Relaxed structures from a DFT study of the aqueous equilibrium [Ag(C3H2O4)(H2O)]⁻ ⇌ [Ag(C3H2O4)(OH)]²⁻ + H⁺; ligand, in any protonation state: malonate

They can include metastable forms and fragments. Learned potentials proposed many of the starting structures.

A dissolved species (1 Ag, 3 C, 3 H and 5 O atoms, charge -2, singlet), relaxed in B3LYP-D4 in a continuum of water:
12
pbc="F F F"
Ag 2.079 -1.288 1.154
O -2.404 0.365 0.735
C -2.364 0.689 -0.482
O -3.369 0.94 -1.203
C -0.988 0.798 -1.177
C 0.179 0.49 -0.256
O 0.731 1.41 0.382
O 0.517 -0.748 -0.179
H -0.993 0.106 -2.033
H -0.893 1.821 -1.57
O 3.586 -1.865 2.468
H 3.92 -2.72 2.161

A dissolved species (1 Ag, 3 C, 3 H and 5 O atoms, charge -2, singlet), relaxed in B3LYP-D4 in a continuum of water:
12
pbc="F F F"
Ag -1.398 0.742 1.33
O 1.839 1.18 -0.415
C 1.497 -0.026 -0.282
O 2.059 -0.864 0.475
C 0.322 -0.528 -1.15
C -0.512 -1.591 -0.449
O -1.25 -1.216 0.537
O -0.466 -2.779 -0.829
H 0.756 -0.948 -2.07
H -0.317 0.322 -1.428
O -1.683 2.613 2.188
H -0.847 3.094 2.094

A dissolved species (1 Ag, 3 C, 3 H and 5 O atoms, charge -2, singlet), relaxed in B3LYP-D4 in a continuum of water:
12
pbc="F F F"
Ag -1.26 0.746 1.307
O 2.059 1.127 -0.437
C 1.595 -0.035 -0.278
O 2.025 -0.885 0.549
C 0.438 -0.459 -1.208
C -0.47 -1.515 -0.595
O -1.239 -1.154 0.372
O -0.454 -2.685 -1.029
H 0.893 -0.853 -2.13
H -0.156 0.428 -1.476
O -1.274 2.582 2.275
H -2.158 2.702 2.651

A dissolved species with 12 outer waters (1 Ag, 3 C, 27 H and 17 O atoms, charge -2, singlet), relaxed in B3LYP-D4 in a continuum of water:
48
pbc="F F F"
Ag 2.568 -2.571 0.192
O -1.971 0.124 0.575
C -1.784 0.475 -0.625
O -2.363 1.456 -1.169
C -0.841 -0.37 -1.482
C 0.472 -0.719 -0.795
O 1.104 0.156 -0.169
O 0.879 -1.927 -0.937
H -1.372 -1.292 -1.759
H -0.6 0.168 -2.411
O 4.114 -3.329 1.388
H 4.782 -3.738 0.817
O -1.328 -2.119 1.944
H -1.534 -1.308 1.41
H -2.089 -2.231 2.533
O -0.825 -3.943 -0.066
H -0.261 -3.313 -0.564
H -1.091 -3.4 0.713
O 2.677 -5.078 2.74
H 3.286 -4.448 2.24
H 3.248 -5.797 3.048
O 0.941 -5.967 0.723
H 0.339 -5.223 0.494
H 1.526 -5.631 1.439
O 0.911 2.862 -0.618
H 0.94 1.888 -0.46
H 0.351 2.963 -1.422
O -0.201 1.873 -5.226
H -0.473 2.296 -4.374
H -1.023 1.519 -5.595
O -2.931 3.915 -0.034
H -2.828 2.997 -0.379
H -2.123 4.034 0.521
O 5.108 -1.427 2.94
H 5.382 -1.871 3.755
H 4.755 -2.161 2.353
O -0.848 2.995 -2.816
H -1.295 3.871 -2.754
H -1.443 2.385 -2.31
O -2.289 5.319 -2.289
H -1.729 6.065 -2.025
H -2.558 4.886 -1.436
O -0.577 3.949 1.441
H -0.014 3.558 0.727
H -0.892 3.177 1.965
O -1.679 1.741 2.741
H -2.55 2.013 3.068
H -1.871 1.182 1.947

A dissolved species with 12 outer waters (1 Ag, 3 C, 31 H and 19 O atoms, charge -2, singlet), relaxed in B3LYP-D4 in a continuum of water:
54
pbc="F F F"
Ag 0.966 -2.025 0.18
O -2.096 1.17 -0.116
C -3.158 0.548 -0.389
O -4.19 1.087 -0.881
C -3.242 -0.96 -0.12
C -1.936 -1.538 0.382
O -1.758 -1.762 1.592
O -1.036 -1.752 -0.519
H -3.532 -1.449 -1.062
H -4.043 -1.132 0.613
O 2.963 -2.226 0.864
O 3.869 -0.897 -1.297
O 0.425 0.97 1.028
H 3.316 -3.107 0.669
H 3.603 -1.401 -0.475
H 4.814 -0.714 -1.191
H 1.105 1.084 0.327
H -0.45 0.924 0.585
O -1.062 2.268 -2.443
H -0.176 2.697 -2.361
H -1.34 2.019 -1.534
O -3.727 3.215 -2.609
H -2.764 3.078 -2.72
H -3.96 2.512 -1.959
O 1.47 3.332 -2.33
H 1.524 4.156 -1.823
H 1.917 2.652 -1.762
O 4.26 2.182 1.259
H 5.179 2.243 0.961
H 4.187 1.295 1.704
O -6.404 -0.362 -1.513
H -5.595 0.162 -1.28
H -7.02 0.288 -1.882
O -0.792 -0.475 -3.016
H -0.926 -0.863 -2.126
H -0.857 0.495 -2.876
O 1.123 -0.063 3.44
H 0.87 0.22 2.526
H 1.244 -1.039 3.4
O 1.835 -2.777 3.315
H 2.322 -2.63 2.461
H 2.527 -2.877 3.985
O 2.523 1.425 -0.721
H 3.152 1.794 -0.053
H 2.969 0.597 -1.028
O 3.855 -0.207 2.467
H 3.631 -0.954 1.854
H 3.01 -0.04 2.933
O -1.714 -0.121 3.859
H -1.876 -0.667 3.062
H -0.737 -0.036 3.867
O -1.477 -3.835 -2.337
H -1.44 -3.411 -3.207
H -1.351 -3.096 -1.705
